DFT results

With HSE06 on r²SCAN geometries, we obtain for a Ga atom (bonded to 4 O; 3.61 Å from the defect) at interstitial H (charge +1; as a hydroxyl; nearest metals Ga at 2.4 Å, Ga at 2.5 Å, Ga at 2.5 Å, Ga at 2.7 Å and Ga at 2.8 Å) in non-crystalline Ga<sub>2</sub>O<sub>3</sub> (remark: such values missed their lab check; a learned potential made the glass) a ⁷¹Ga QCC (C_Q) of -29.7 MHz.
Calculations on the reaction SiH2Cl2(g) → SiH2Cl* + Cl* (dissociative adsorption) at the two atoms of one dimer (bare Si and bare Si) on H-passivated Si(001)-2×1, except at the reaction site, with a single Ga atom in the closest non-bonded top-layer site of the same type (Ga left uncapped by H, simulation cell 2.36 nm² in area) with RPBE//r²SCAN+rVV10 (remark: not checked against measurements) yield a precursor-state adsorption energy before reaction (negative = bound) of 0.14 eV and a reaction energy from separated reactants to product of -1.70 eV.
With PBEsol on HSE06 geometries, we obtain for an oxygen divacancy (VO–VO) in hafnon (HfO<sub>4</sub>Si) (charge +1, spin 1/2, about C2v symmetry, nucleus: Hf with 6 O at 2.09 to 2.21 Å, 2.93 Å from the atom with the most spin) a ∫(ρ↑ − ρ↓) dV over the atom's Voronoi cell of 0.112 electrons.
Calculations on polar orthorhombic (Pca21) Hf0.5Zr0.5O2 with Al on 3.12% of the cation sites, Y on 3.12% of the cation sites and compensating vacancies on 1.56% of the O sites (stress-free, one quasi-random Hf15Zr15AlYO63 cell, uniform polarization reversal with oxygen crossing the cation planes, through Pbcm) with PBEsol (remark: the same calculation in r2SCAN+rVV10 missed its lab check; real films switch at far lower fields) yield an intrinsic coercive field from the maximum slope of the switching path, forward of 14.6 MV/cm and an intrinsic coercive field from the maximum slope of the switching path, backward of 14.1 MV/cm.
With r²SCAN+rVV10, we obtain for BuNH2 adsorbed on bare β-Mo2N(001) (molecular adsorption, coverage 0.69 nm⁻²) (remark: this method missed its lab check; the surface is metastable, as it has a lower form) an adsorption energy E<sub>ads</sub> (negative = exothermic) of -1.80 eV.
Calculations on the Σ5 (210) twin boundary in B20 CoSi with LDA + Landauer transport (remark: the same calculation in r2SCAN missed its lab check on pure metals' clean boundaries; sensitive to the cell, as the crystal has few channels; its magnetic state is unsure) yield an area-specific resistance of 31.0 fΩ m², a ⟨R⟩, average electron reflection probability of 70.9 % and a Landauer G/A of 0.02286 ×10¹⁵ S/m².
With HSE06 on r²SCAN geometries, we obtain for an In atom (neighbours O at 2.13, 2.16, 2.16 and 2.25 Å; nearest metal In at 3.29 Å; 2.28 Å from the defect) with the most spin in its sphere at an O vacancy (charge +1; the missing O was bonded to 2 In and 1 Ga; nearest metals In at 2.3 Å, In at 2.4 Å, Ga at 2.9 Å, In at 3.0 Å and Zn at 3.4 Å) in amorphous In-Ga-Zn oxide (In:Ga:Zn = 2:3:1) (remark: a learned potential made the glass; it may ionize in a larger cell; this form is never the stable one in HSE06) a l = 0 component of the spin population in the atom's PAW augmentation sphere of 0.219 electrons, a n<sub>p</sub>↑ − n<sub>p</sub>↓ within the atomic PAW sphere of 0.055 electrons and an on-site d spin population (PAW sphere) of 0.001 electrons.
With RPBE, we obtain for a single Mo adatom on Nb_1ML/Mo(110) (pseudomorphic) (remark: not checked against measurements; the added element's arrangement is assumed) a lowest hopping diffusion barrier of 0.319 eV.
Calculations on polar orthorhombic (Pca21) ZrO<sub>2</sub> with Ca on 3.12% of the cation sites and compensating vacancies on 1.56% of the O sites ((001) film, equibiaxial strain -2%, one SQS realization, cell contents Zr<sub>31</sub>CaO<sub>63</sub>) with r2SCAN (remark: not checked against measurements) yield a calculated energy band gap (counting any defect levels) of 3.99 eV.
With r²SCAN-D4//ωB97X-D3(BJ), we obtain for the gas-phase ion-pair formation e⁻ + AlH2(NEtMe) → AlH2⁻ + NEtMe⁺ (rearranged) + e⁻ (remark: not checked against measurements) a thermochemical threshold at 0 K of 8.17 eV.
Calculations on the reaction Ru(tmm)(CO)3 → Ru(tmm)(CO)2* + CO (Ru(tmm)(CO)3 = tricarbonyl(trimethylenemethane)ruthenium) at a full inhibitor layer of trimethoxy(propyl)silane (bound by Si(nPr)(OMe)3 + H* → SiC5H13O2* + CH4O; 2.0 per nm²), less one molecule per cell, on amorphous WO3 with 4.1 OH per nm² (a model of tungsten's native oxide) (1.46 nm² cell, gas at 10 Pa) with transition-state theory on optB88-vdW//r²SCAN+rVV10 (remark: not checked against measurements; from a constrained structure, not a true saddle; one patch of a glass that a learned potential made; with estimated vibrations) yield a decadic logarithm of the rate coefficient in s⁻¹ for reaction out of the adsorbed state at 250 °C of -7.3.
Calculations on polar orthorhombic (Pca21) ZrO2 with Y on 6.25% of the cation sites and compensating vacancies on 1.56% of the O sites ((001) film at +1% biaxial strain, one quasi-random Zr30Y2O63 cell, uniform polarization reversal through the tetragonal structure) with r2SCAN (remark: the same calculation in r2SCAN+rVV10 missed its lab check; the tetragonal structure is no minimum here, so the path may pass by others; real films switch at far lower fields) yield an intrinsic coercive field from the maximum slope of the switching path, forward of 7.2 MV/cm and an intrinsic coercive field from the maximum slope of the switching path, backward of 6.1 MV/cm.
Calculations on a free pair of neutral neon and strontium atoms (lowest-energy electronic solution found, head-on encounter, energy as E<sub>CM</sub>) with scalar-relativistic PBE0 (remark: not checked against measurements) yield a distance of closest approach at 1 eV of 2.110 Å, a distance of closest approach at 3 eV of 1.813 Å, a distance of closest approach at 10 eV of 1.508 Å, a distance of closest approach at 30 eV of 1.220 Å, a distance of closest approach at 100 eV of 0.910 Å and a distance of closest approach at 300 eV of 0.683 Å.
Calculations on an O atom (bonded to 1 In and 2 Ga; 2.28 Å from the defect) at an O vacancy holding two H (charge +2; as one H on metal and a hydroxyl; the missing O was bonded to 1 In, 1 Ga and 2 Zn; nearest metals Ga at 1.8 Å, In at 2.1 Å, Zn at 2.4 Å, Zn at 2.5 Å and In at 3.5 Å) in amorphous InGaZnO4 (cooled at 270 K/ps) with r2SCAN (remark: not checked against measurements; a learned potential made the glass; without the cell's charged background, about 0.2 eV higher per unit of positive charge; with the core hole its sign may differ) yield an O 1s XPS binding energy shift (initial-state approximation) referenced to the mean of all O sites in the defect-free film of -0.22 eV and a defect-induced initial-state shift in the O 1s binding energy of the same atom of 0.14 eV.
Calculations on CInY<sub>3</sub> (Pm-3m) (r²SCAN geometry) with PBEsol (remark: its Fermi surface is small, so slight doping could change this greatly) yield a ρ₀ × λ, isotropic constant electron mean free path of 291 ×10⁻¹⁶ Ω m².
Calculations on a surface Si atom (bonded to 4 Co and 2 Si, and to O of the adsorbate; 1.3 Å below the adsorbate-free surface's top heavy atom; one of 2 alike) beside reacted O2 (split into 2 × O (on Si)) on bare CoSi<sub>2</sub>(111) slab whose topmost trilayer is Si–Co–Si (θ = 0.91 nm⁻²) with r²SCAN+rVV10 (remark: other products may be lower) yield a shortest Si–Co bond length of 2.25 Å, a longest Si–Co bond length of 2.50 Å, a shortest Si–Si bond length of 2.50 Å, a Si-Si bond length (max) of 2.59 Å and a substrate–adsorbate bond distance d(Si–O) of 1.68 Å.
Calculations on Sb on the Mg site (SbMg) in MgO (Fm-3m) (charge +1, defect conc. 1E20 cm-3, w/o free-carrier scattering) with r²SCAN + T-matrix and Boltzmann transport (remark: this method missed its lab check on dopants that give free carriers; the defect's scattering is probably a little low) yield an avg. phonon-defect relaxation rate 1/τ<sub>def</sub> (f = 2 THz) of 1.9 ns⁻¹, an avg. phonon-defect relaxation rate 1/τ<sub>def</sub> (f = 3 THz) of 20 ns⁻¹, an avg. phonon-defect relaxation rate 1/τ<sub>def</sub> (f = 4 THz) of 310 ns⁻¹, an avg. phonon-defect relaxation rate 1/τ<sub>def</sub> (f = 6 THz) of 150 ns⁻¹, an avg. phonon-defect relaxation rate 1/τ<sub>def</sub> (f = 8 THz) of 140 ns⁻¹ and an avg. phonon-defect relaxation rate 1/τ<sub>def</sub> (f = 12 THz) of 190 ns⁻¹.
Calculations on the reaction Hf-O + CH3OH → Hf-OCH3 + H-O of one molecule with one Hf-O bond in glassy HfO<sub>2</sub> (at one 2.4 Å bond chosen for a low-lying TS, where the attacked Hf has 6 O neighbors and the leaving O has 4 Hf, at 88°, 122° and 132° to the bond) with transition-state theory on r²SCAN+rVV10 (remark: not checked against measurements; a learned potential made the glass; other bonds change too; may be several orders of magnitude too high; the search is unsure in glasses with a metal; the attacked bond doesn't fully break; no tunnelling or back reaction) yield a log10 of the rate constant in s⁻¹ from the pre-reaction complex at 25 °C of -0.8 and a log₁₀ k<sub>eff</sub> (effective rate per bond in s⁻¹, equilibrium with 1 bar gas, 25 °C) of -9.3.
Calculations on substitutional Ru on the Al site at the RuAl(110)/Ti(0001) coincidence interface (1 antisite/1.26 nm², supercell matching 10:18 surface cells, rotation θ = 5.3°, ε(Ti) = -2.2%, -4.2%) with PBEsol (remark: the same calculation in r2SCAN missed its lab check; an idealized interface, with no sites tried inside the Ti; a lower structure may exist; a lower, rearranged form isn't counted; the conductor would break within itself first) yield a Rice–Wang ΔW<sub>sep</sub> per antisite atom, antisite on the RuAl fracture surface (negative = embrittling) of 0.74 eV.
Calculations on the reaction O-H* + RuO4 → O-RuO3(OH)* at a full inhibitor layer of pivalic acid (bound by tBuCOOH + OH* → C5H9O2* + H2O; 2.8 per nm²) on a-SiO<sub>2</sub> slab with 4.1 surface OH per nm² (1.45 nm² of surface per supercell) with optB88-vdW//r²SCAN+rVV10 (remark: not checked against measurements; one patch of a glass that a learned potential made; the slab has a lower form) yield an apparent barrier (transition state vs. separated reactants) of 0.82 eV, an activation barrier relative to the adsorbed state of 1.50 eV, a change in transition-state energy due to the inhibitor (inhibited − uninhibited, most favorable site on each) of 0.29 eV and a ΔE<sub>rxn</sub> (separated reactants → adsorbed products) of 0.53 eV.
Calculations on gas-phase PH<sub>3</sub> elimination from GaCl(PH<sub>3</sub>)⁻ yielding GaCl⁻ with ωB97M-V//ωB97X-D3(BJ) (remark: not checked against measurements) yield a 0 K dissociation energy of 0.12 eV.
Calculations on the reaction AsHBr(g) + e⁻ → AsBr⁺(g) + H⁻(g) + e⁻ with r²SCAN-D4//ωB97X-D3(BJ) (remark: not checked against measurements) yield a thermochemical threshold at 0 K of 10.88 eV.
With r2SCAN, we obtain for NTi (Fm-3m) (relaxed [100] tensile loading at a fixed hydrostatic pressure of 8 GPa, with the pressurized crystal as the stress and strain reference) a transverse strain along [010] at 1% tensile strain of -0.2 %, a transverse strain along [010] at 2.5% tensile strain of -0.4 %, a transverse strain along [010] at 5% tensile strain of -0.8 % and a transverse strain along [010] at 7.5% tensile strain of -1.1 %.
Calculations on the wurtzite polymorph of Al<sub>0.67</sub>Sc<sub>0.33</sub>N with As substituting for 2.08 of every 100 anions (unstressed, disorder represented by a single Al<sub>32</sub>Sc<sub>16</sub>N<sub>47</sub>As quasirandom cell) with r²SCAN+rVV10 yield a CN_eff(As) of 4.1 and an average bond length l<sub>av</sub> of As of 2.383 Å.
With RPBE//rev-vdW-DF2, we obtain for the reaction SiH2Cl* → SiHCl* + H* on Mo/Si-terminated tetragonal MoSi2(110) (remark: not checked against measurements) a Δ<sub>r</sub>E for separately adsorbed species of -0.09 eV.
With TASK, we obtain for O-deficient site (V_O) with added N close to the a-Al<sub>2</sub>O<sub>3</sub>/a-InGaZn<sub>4</sub>O<sub>7</sub> interface (0.1 Å into the a-Al<sub>2</sub>O<sub>3</sub> from interface 1) (remark: one site in one model; one charge is only metastable; the glass itself may hold the carrier; includes a wider rearrangement of the stack; the same calculation in HSE06 missed its lab check) a trap energy E<sub>T</sub> − E<sub>V</sub> for the +3/+2 transition, with respect to the a-InGaZn<sub>4</sub>O<sub>7</sub> valence band of -0.18 eV.
Calculations on the dissociation of Al(CH<sub>3</sub>CH(CH<sub>2</sub>)CH<sub>3</sub>)2I* into Al(CH<sub>3</sub>CH(CH<sub>2</sub>)CH<sub>3</sub>)2* and I* on Al/Sc-terminated Al<sub>3</sub>Sc(111) with optB88-vdW//rev-vdW-DF2 (remark: the same calculation in rev-vdW-DF2 missed its lab check) yield an apparent activation energy relative to the gas-phase reactant of -2.11 eV.
Calculations on Si on Al's site in Al3Nb (I4/mmm) (the 2b Al site, D022 structure) with PBEsol (remark: not checked against measurements) yield a relative formation energy of Si (most stable site = 0) under extreme Al-rich conditions, at which a native defect forms at no energy cost of 0.04 eV, a relative formation energy of Si (most stable site = 0) under extreme Nb-rich conditions, at which a native defect forms at no energy cost of 0.04 eV and a formation energy relative to the most stable Si site, at the midpoint of the chemical potential range of 0.04 eV.
With scalar-relativistic ωB97M-V, we obtain for a free pair of neutral carbon and phosphorus atoms (lowest-energy electronic solution found, head-on encounter, energy as E<sub>CM</sub>) (remark: not checked against measurements) a distance of closest approach at 1 eV of 1.200 Å, a distance of closest approach at 3 eV of 1.164 Å, a distance of closest approach at 10 eV of 1.074 Å, a distance of closest approach at 30 eV of 0.930 Å, a distance of closest approach at 100 eV of 0.691 Å and a distance of closest approach at 300 eV of 0.4738 Å.
Calculations on dissociative electron ionisation of an isolated GaClI<sub>2</sub> molecule giving neutral GaClI, I⁺ and 2 outgoing electrons with r²SCAN-D4//ωB97X-D3(BJ) (remark: not checked against measurements) yield a thermochemical threshold at 0 K of 13.17 eV.
With r²SCAN + transition-state theory with r²SCAN vibrations, we obtain for the zirconium vacancy on the Si/Zr-terminated (111) face of ZrSi in the CrB structure (non-reconstructed surface, lowest-γ termination) (remark: this method missed its lab check on pure metals' adatoms; the path runs obliquely to this direction) a log10[D<sub>d</sub> (cm²/s)] across [1-10] at T = 300 °C of -25.1, a log10 of the surface diffusion coefficient for mass transport times layer thickness, δD_s in cm³/s, at 100 °C across [1-10] for the stoichiometric crystal of -62.2, a log10 of the surface diffusion coefficient for mass transport times layer thickness, δD_s in cm³/s, at 300 °C across [1-10] for the stoichiometric crystal of -43.8 and a log10 of the surface diffusion coefficient for mass transport times layer thickness, δD_s in cm³/s, at 400 °C across [1-10] for the stoichiometric crystal of -38.7.
With PBEsol, we obtain for CuS<sub>2</sub> (Pnnm) (remark: not checked against measurements) a product of bulk resistivity and electron mean free path for current along a, with constant mean free path of 9.40 ×10⁻¹⁶ Ω m², a ρ₀λ product along b (constant mean free path approximation) of 14.6 ×10⁻¹⁶ Ω m², a (ρ₀λ)_c, constant mean free path of 12.9 ×10⁻¹⁶ Ω m² and a directionally averaged resistivity–mean free path product, constant-λ approximation of 11.9 ×10⁻¹⁶ Ω m².